{"compound": "orthorhombic SrCuO2 (001)", "system": "4.0 Å thick film", "method": "MACE-MPA-0 (machine-learned potential)", "surface energy [J/m²]": 0.8}
{"compound": "W (110)", "space_group": "Im-3m", "system": "8.9 Å thick film", "method": "PW91", "density of states within about 0.2 eV of the Fermi level [states/eV per atom]": 0.737}
{"compound": "Hf4TiN5", "space_group": "I4/mmm", "system": "(110) surface, 8.9 Å film", "method": "RPBE", "density of states within about 0.2 eV of the Fermi level [states/eV per atom]": 0.411}
{"compound": "TaS2", "system": "2D slab", "method": "GGA-PBEsol", "work function [eV]": 6.0}